## F/NH-terminated amorphous Si₃N₄ (4.3 F nm⁻², 4.3 NH nm⁻²), reaction F* + MoCl5 → Cl* + MoFCl4, slab cell with a surface area of 1.16 nm²
r²SCAN+rVV10 results
remark: one patch of a glass that a learned potential made; the slab has a lower form
Bader charge on the reacting Si atom in the transition state: 3.15 e
Bader charge on the reacting F atom in the transition state: -0.76 e
Bader charge on the reacting Mo atom in the transition state: 2.18 e
Bader charge on the reacting Cl atom in the transition state: -0.63 e